Calculations on ZnIn2SnSb4 in I-42m with r2SCAN+rVV10 yield an rms thermal displacement of Sb atoms parallel to c at 298 K of 0.113 angstrom and an rms displacement of Sb perpendicular to c at 298 K of 0.113 angstrom. Calculations on Cu2InAlSe4 in I-42m with r²SCAN yield an rms thermal displacement of Cu atoms parallel to c at 298 K of 0.140 angstrom, an rms displacement of Cu perpendicular to c at 298 K of 0.133 angstrom, an rms thermal displacement of In atoms parallel to c at 298 K of 0.111 angstrom, an rms displacement of In perpendicular to c at 298 K of 0.106 angstrom, an rms thermal displacement of Al atoms parallel to c at 298 K of 0.099 angstrom and an rms displacement of Al perpendicular to c at 298 K of 0.099 angstrom. With r²SCAN, we obtain for Au3P11 in Cm an rms displacement of Au along the a axis at 298 K of 0.136 angstrom, an rms displacement of Au along the b axis at 298 K of 0.117 angstrom, an rms thermal displacement of Au atoms parallel to c at 298 K of 0.177 angstrom, an rms displacement of P along the a axis at 298 K of 0.080 angstrom, an rms displacement of P along the b axis at 298 K of 0.090 angstrom and an rms thermal displacement of P atoms parallel to c at 298 K of 0.089 angstrom. Calculations on ZrTi3N4 in Cmmm with r²SCAN yield an rms displacement of Zr along the a axis at 298 K of 0.050 angstrom, an rms displacement of Zr along the b axis at 298 K of 0.055 angstrom, an rms thermal displacement of Zr atoms parallel to c at 298 K of 0.048 angstrom, an rms displacement of Ti along the a axis at 298 K of 0.063 angstrom, an rms displacement of Ti along the b axis at 298 K of 0.064 angstrom and an rms thermal displacement of Ti atoms parallel to c at 298 K of 0.063 angstrom. With r2SCAN+U, we obtain for BaCrP₂O₇ in P1̄, #2 an rms displacement of Ba along the a axis at 298 K of 0.104 angstrom, an rms displacement of Ba along the b axis at 298 K of 0.103 angstrom, an rms thermal displacement of Ba atoms parallel to c at 298 K of 0.087 angstrom, an rms displacement of Cr along the a axis at 298 K of 0.078 angstrom, an rms displacement of Cr along the b axis at 298 K of 0.120 angstrom and an rms thermal displacement of Cr atoms parallel to c at 298 K of 0.082 angstrom. Calculations on Ti₅CN₄ in R3̄m, #166 with r²SCAN yield an rms thermal displacement of Ti atoms parallel to c at 298 K of 0.055 angstrom, an rms displacement of Ti perpendicular to c at 298 K of 0.056 angstrom, an rms thermal displacement of C atoms parallel to c at 298 K of 0.056 angstrom, an rms displacement of C perpendicular to c at 298 K of 0.055 angstrom, an rms thermal displacement of N atoms parallel to c at 298 K of 0.057 angstrom and an rms displacement of N perpendicular to c at 298 K of 0.057 angstrom. With r2SCAN+U, we obtain for AlVO3 in P-1 an rms displacement of Al along the a axis at 298 K of 0.057 angstrom, an rms displacement of Al along the b axis at 298 K of 0.058 angstrom, an rms thermal displacement of Al atoms parallel to c at 298 K of 0.059 angstrom, an rms displacement of V along the a axis at 298 K of 0.055 angstrom, an rms displacement of V along the b axis at 298 K of 0.056 angstrom and an rms thermal displacement of V atoms parallel to c at 298 K of 0.056 angstrom. With r²SCAN, we obtain for NASICON NaTi₂(PO₄)₃ an rms thermal displacement of Na atoms parallel to c at 298 K of 0.088 angstrom, an rms displacement of Na perpendicular to c at 298 K of 0.160 angstrom, an rms thermal displacement of Ti atoms parallel to c at 298 K of 0.064 angstrom, an rms displacement of Ti perpendicular to c at 298 K of 0.068 angstrom, an rms thermal displacement of P atoms parallel to c at 298 K of 0.073 angstrom and an rms displacement of P perpendicular to c at 298 K of 0.064 angstrom. Calculations on Pd(BF₄)F in P4/n, #85 with r²SCAN yield an rms thermal displacement of Pd atoms parallel to c at 298 K of 0.082 angstrom, an rms displacement of Pd perpendicular to c at 298 K of 0.101 angstrom, an rms thermal displacement of B atoms parallel to c at 298 K of 0.129 angstrom, an rms displacement of B perpendicular to c at 298 K of 0.108 angstrom, an rms thermal displacement of F atoms parallel to c at 298 K of 0.142 angstrom and an rms displacement of F perpendicular to c at 298 K of 0.146 angstrom. Calculations on Al₅P₃S₃ in Pmm2, #25 with r²SCAN yield an rms displacement of Al along the a axis at 298 K of 0.089 angstrom, an rms displacement of Al along the b axis at 298 K of 0.089 angstrom, an rms thermal displacement of Al atoms parallel to c at 298 K of 0.092 angstrom, an rms displacement of P along the a axis at 298 K of 0.082 angstrom, an rms displacement of P along the b axis at 298 K of 0.085 angstrom and an rms thermal displacement of P atoms parallel to c at 298 K of 0.084 angstrom. Calculations on WRu₃ in P6₃/mmc, #194 with r²SCAN yield an rms thermal displacement of W atoms parallel to c at 298 K of 0.063 angstrom, an rms displacement of W perpendicular to c at 298 K of 0.055 angstrom, an rms thermal displacement of Ru atoms parallel to c at 298 K of 0.056 angstrom and an rms displacement of Ru perpendicular to c at 298 K of 0.051 angstrom. Calculations on SrAg₂V₄O₁₂ in P4/nbm, #125 with r²SCAN yield an rms thermal displacement of O atoms parallel to c at 298 K of 0.118 angstrom and an rms displacement of O perpendicular to c at 298 K of 0.118 angstrom. With r2SCAN+rVV10, we obtain for InGaAlSb₃ in Imm2, #44 an rms displacement of In along the a axis at 298 K of 0.119 angstrom, an rms displacement of In along the b axis at 298 K of 0.119 angstrom, an rms thermal displacement of In atoms parallel to c at 298 K of 0.117 angstrom, an rms displacement of Ga along the a axis at 298 K of 0.112 angstrom, an rms displacement of Ga along the b axis at 298 K of 0.109 angstrom and an rms thermal displacement of Ga atoms parallel to c at 298 K of 0.115 angstrom. With r2SCAN+U, we obtain for NiWO4 in C2/m an rms displacement of O along the a axis at 298 K of 0.085 angstrom, an rms displacement of O along the b axis at 298 K of 0.086 angstrom and an rms thermal displacement of O atoms parallel to c at 298 K of 0.086 angstrom. With r²SCAN, we obtain for CaCO₃-IIIb an rms displacement of Ca along the a axis at 298 K of 0.087 angstrom, an rms displacement of Ca along the b axis at 298 K of 0.085 angstrom, an rms thermal displacement of Ca atoms parallel to c at 298 K of 0.089 angstrom, an rms displacement of C along the a axis at 298 K of 0.083 angstrom, an rms displacement of C along the b axis at 298 K of 0.085 angstrom and an rms thermal displacement of C atoms parallel to c at 298 K of 0.086 angstrom. With r2SCAN+rVV10, we obtain for CuAuIn₂Te₄ in I4̄2m, #121 an rms thermal displacement of Cu atoms parallel to c at 298 K of 0.157 angstrom, an rms displacement of Cu perpendicular to c at 298 K of 0.145 angstrom, an rms thermal displacement of Au atoms parallel to c at 298 K of 0.254 angstrom, an rms displacement of Au perpendicular to c at 298 K of 0.178 angstrom, an rms thermal displacement of In atoms parallel to c at 298 K of 0.127 angstrom and an rms displacement of In perpendicular to c at 298 K of 0.127 angstrom. Calculations on BaZnPF in P4/nmm, #129 with r²SCAN yield an rms thermal displacement of F atoms parallel to c at 298 K of 0.112 angstrom and an rms displacement of F perpendicular to c at 298 K of 0.104 angstrom. With r²SCAN, we obtain for SrAl₂(PO₄)₂F₂ in P2₁2₁2₁, #19 an rms displacement of P along the a axis at 298 K of 0.059 angstrom, an rms displacement of P along the b axis at 298 K of 0.059 angstrom, an rms thermal displacement of P atoms parallel to c at 298 K of 0.060 angstrom, an rms displacement of O along the a axis at 298 K of 0.084 angstrom, an rms displacement of O along the b axis at 298 K of 0.078 angstrom and an rms thermal displacement of O atoms parallel to c at 298 K of 0.079 angstrom. Calculations on Sr₂AgPtO₆ in P2₁/c, #14 with r²SCAN yield an rms displacement of Ag along the a axis at 298 K of 0.082 angstrom, an rms displacement of Ag along the b axis at 298 K of 0.081 angstrom, an rms thermal displacement of Ag atoms parallel to c at 298 K of 0.076 angstrom, an rms displacement of Sr along the a axis at 298 K of 0.096 angstrom, an rms displacement of Sr along the b axis at 298 K of 0.096 angstrom and an rms thermal displacement of Sr atoms parallel to c at 298 K of 0.094 angstrom. Calculations on PbSnTe₂ in R3̄m, #166 with r2SCAN+rVV10 yield an rms thermal displacement of Pb atoms parallel to c at 298 K of 0.139 angstrom, an rms displacement of Pb perpendicular to c at 298 K of 0.135 angstrom, an rms thermal displacement of Sn atoms parallel to c at 298 K of 0.136 angstrom, an rms displacement of Sn perpendicular to c at 298 K of 0.141 angstrom, an rms thermal displacement of Te atoms parallel to c at 298 K of 0.106 angstrom and an rms displacement of Te perpendicular to c at 298 K of 0.106 angstrom. Calculations on LiGaI₃ in P2₁/m, #11 with r2SCAN+rVV10 yield an rms displacement of Li along the a axis at 298 K of 0.230 angstrom, an rms displacement of Li along the b axis at 298 K of 0.269 angstrom, an rms thermal displacement of Li atoms parallel to c at 298 K of 0.222 angstrom, an rms displacement of Ga along the a axis at 298 K of 0.142 angstrom, an rms displacement of Ga along the b axis at 298 K of 0.146 angstrom and an rms thermal displacement of Ga atoms parallel to c at 298 K of 0.133 angstrom. Calculations on ordered Mg₀.₅Hg₀.₅S in P4̄m2, #115 with r²SCAN yield an rms thermal displacement of Mg atoms parallel to c at 298 K of 0.135 angstrom, an rms displacement of Mg perpendicular to c at 298 K of 0.127 angstrom, an rms thermal displacement of Hg atoms parallel to c at 298 K of 0.174 angstrom, an rms displacement of Hg perpendicular to c at 298 K of 0.168 angstrom, an rms thermal displacement of S atoms parallel to c at 298 K of 0.129 angstrom and an rms displacement of S perpendicular to c at 298 K of 0.126 angstrom. Calculations on AgCuSe in Cmcm, #63 with r²SCAN yield an rms displacement of Ag along the a axis at 298 K of 0.239 angstrom, an rms displacement of Ag along the b axis at 298 K of 0.261 angstrom, an rms thermal displacement of Ag atoms parallel to c at 298 K of 0.157 angstrom, an rms displacement of Cu along the a axis at 298 K of 0.146 angstrom, an rms displacement of Cu along the b axis at 298 K of 0.162 angstrom and an rms thermal displacement of Cu atoms parallel to c at 298 K of 0.174 angstrom. Calculations on ordered SrCd₀.₅Zn₀.₅OS in P3m1, #156 with r²SCAN yield an rms thermal displacement of O atoms parallel to c at 298 K of 0.096 angstrom, an rms displacement of O perpendicular to c at 298 K of 0.099 angstrom, an rms thermal displacement of S atoms parallel to c at 298 K of 0.107 angstrom and an rms displacement of S perpendicular to c at 298 K of 0.094 angstrom. With r²SCAN, we obtain for Ba₂CuO₂F₂ in I4/mmm, #139 an rms thermal displacement of Ba atoms parallel to c at 298 K of 0.077 angstrom, an rms displacement of Ba perpendicular to c at 298 K of 0.081 angstrom, an rms thermal displacement of Cu atoms parallel to c at 298 K of 0.084 angstrom, an rms displacement of Cu perpendicular to c at 298 K of 0.064 angstrom, an rms thermal displacement of O atoms parallel to c at 298 K of 0.107 angstrom and an rms displacement of O perpendicular to c at 298 K of 0.078 angstrom. With r2SCAN+U, we obtain for SrLaCrO4 in I4mm an rms thermal displacement of O atoms parallel to c at 298 K of 0.083 angstrom and an rms displacement of O perpendicular to c at 298 K of 0.090 angstrom. Calculations on GdTiO3 in Pnma with r2SCAN+U yield an rms displacement of Gd along the a axis at 298 K of 0.065 angstrom, an rms displacement of Gd along the b axis at 298 K of 0.072 angstrom, an rms thermal displacement of Gd atoms parallel to c at 298 K of 0.071 angstrom, an rms displacement of Ti along the a axis at 298 K of 0.060 angstrom, an rms displacement of Ti along the b axis at 298 K of 0.060 angstrom and an rms thermal displacement of Ti atoms parallel to c at 298 K of 0.060 angstrom. Calculations on SrTcO₃ in Pnma, #62 with r²SCAN yield an rms displacement of O along the a axis at 298 K of 0.088 angstrom, an rms displacement of O along the b axis at 298 K of 0.086 angstrom and an rms thermal displacement of O atoms parallel to c at 298 K of 0.084 angstrom. With r²SCAN, we obtain for α-Mg₄B₂S₆O₂₅ an rms thermal displacement of Mg atoms parallel to c at 298 K of 0.077 angstrom, an rms displacement of Mg perpendicular to c at 298 K of 0.084 angstrom, an rms thermal displacement of B atoms parallel to c at 298 K of 0.074 angstrom, an rms displacement of B perpendicular to c at 298 K of 0.075 angstrom, an rms thermal displacement of S atoms parallel to c at 298 K of 0.081 angstrom and an rms displacement of S perpendicular to c at 298 K of 0.067 angstrom. Calculations on MgPtSc2O6 in R-3 with r²SCAN yield an rms thermal displacement of O atoms parallel to c at 298 K of 0.080 angstrom and an rms displacement of O perpendicular to c at 298 K of 0.070 angstrom. With r²SCAN, we obtain for ordered CdGe₀.₅Si₀.₅P₂ in I4̄, #82 an rms thermal displacement of Cd atoms parallel to c at 298 K of 0.115 angstrom, an rms displacement of Cd perpendicular to c at 298 K of 0.107 angstrom, an rms thermal displacement of Ge atoms parallel to c at 298 K of 0.083 angstrom, an rms displacement of Ge perpendicular to c at 298 K of 0.084 angstrom, an rms thermal displacement of Si atoms parallel to c at 298 K of 0.082 angstrom and an rms displacement of Si perpendicular to c at 298 K of 0.083 angstrom. With r²SCAN, we obtain for YCo₂Si₂ in I4/mmm, #139 an rms thermal displacement of Y atoms parallel to c at 298 K of 0.070 angstrom, an rms displacement of Y perpendicular to c at 298 K of 0.062 angstrom, an rms thermal displacement of Co atoms parallel to c at 298 K of 0.064 angstrom, an rms displacement of Co perpendicular to c at 298 K of 0.057 angstrom, an rms thermal displacement of Si atoms parallel to c at 298 K of 0.066 angstrom and an rms displacement of Si perpendicular to c at 298 K of 0.062 angstrom.